With r2SCAN+rVV10, we obtain for the silver (001)/Mo-terminated cubic perovskite-structured strontium molybdate(IV) (001) interface an interfacial cleavage energy of 1.23 J/m², a metal–substrate work of adhesion Wa (not exceeding 2σ_metal) of 1.23 J/m², a wetting angle θ of 93 degrees and a metal–substrate distance of 2.55 angstrom.
Calculations on the strontium (111)/rock salt-structured scandium nitride (001) interface with r2SCAN+rVV10 with HSE06 band edges yield an n-type Schottky barrier of -0.55 eV.